Mo3 Se1 Te7 W1 in Pm (+1.6% biaxial strain in the (001) plane) was studied in r²SCAN+D3(BJ), where its d_max from Te to its first coordination shell equals 2.839 Å and its ε_zz (z normal to the (001) plane) equals -2.243 %.
Within GGA-PBE, Cr1 N2 Nb1 in P6̄m2 (spins alternating (10-11) planes) is found to have a density of states within about 0.4 eV of the Fermi energy of 0.547 states/eV per atom and a largest atomic spin magnetic moment of 1.050 Bohr magnetons.
Al1 As1 Ga2 P2 in P3m1 was studied in MS2, where its average electron effective mass equals 0.37 m₀.
O12 Rb1 Sb3 Sn2 in R3̄ was studied in MS2, where its harmonic mean of the directional hole effective masses equals 6.237 m₀.
Within GGA-PBEsol, SnZnSe2 in R-3m is found to have a ΔH_f of -0.40 eV/atom.
Within SCAN, Al1 As2 Ga2 P1 in P3m1 (-1.5% biaxial strain in the (11-20) plane) is found to have an average electron effective mass of 0.35 m₀.
Within Tersoff (force field), Ge1 Si1 in P6₃mc (-1.5% biaxial strain in the (11-20) plane) is found to have a lowest ω_opt(Γ) (< 0 if imaginary) of 71.95 cm-1.
Within GGA-PBEsol, a sheet of ZrSe2 is found to have a mean NN distance of 2.673 Å, a thickness t measured between outermost atomic centres of 3.159 Å, an a-axis lattice constant of 3.735 Å and an average Zr-site bond length (6 nearest neighbors) of 2.673 Å.
Within r²SCAN, Ga1 N6 Sc4 Y1 in Cmmm is found to have a d_max from Ga to its first coordination shell of 2.281 Å.
Cd1 Cl2 in R3̄m was studied in PET-OMat-S+D3(BJ) (machine-learned potential) (remark: without LO-TO splitting), where its highest optical phonon frequency at Γ equals 222 cm-1.
Within PBE+U, scheelite-type YVO₄ (remark: doubtful) is found to have an average electron effective mass of 2.25 m₀.
Ge2 S3 Sn1 in I4/mmm was studied in GGA-PBE, where its ΔH_f equals -0.27 eV/atom.